Task: estimate the GGA-PBEsol result for BN (space group P63/mmc) (remark: doubtful).
Answer: direction-averaged hole mass m_h (harmonic mean) 1.125 m_0

Task: estimate the GGA-PBE result for Ag₂GePbSe₄ (space group I4̄) (+2% uniaxial strain along [110], other dimensions held) (remark: doubtful).
Answer: direction-averaged hole mass m_h (harmonic mean) 0.602 m_0

Task: estimate the LDA result for BaO₆SrZr₂ (space group P4/mmm) (+3.6% biaxial strain in the (001) plane, other dimensions held) (remark: doubtful).
Answer: direction-averaged hole mass m_h (harmonic mean) 1.299 m_0

Q: What does GGA-PBE give for Hf₃S₈Ti (space group P4̄m2)?
A: The direction-averaged hole mass m_h (harmonic mean) is 0.301 m_0.

Q: What does GGA-PBEsol give for GeN₄Si₂ (space group P2₁/m) (+1% biaxial strain in the (010) plane, other dimensions held)?
A: The direction-averaged hole mass m_h (harmonic mean) is 1.198 m_0.

Q: What does GGA-PBE give for pyrite-type O₂Sn (at 8 GPa) (remark: doubtful)?
A: The direction-averaged hole mass m_h (harmonic mean) is 2.143 m_0.

Task: estimate the rev-vdW-DF2 result for Al2GeSiO7 (space group Cm) (+1% biaxial strain in the (001) plane) (remark: doubtful).
Answer: direction-averaged hole mass m_h (harmonic mean) 2.049 m_0

Task: estimate the MS2 result for Hf₂O₈TiZr (space group Cmm2).
Answer: direction-averaged hole mass m_h (harmonic mean) 2.063 m_0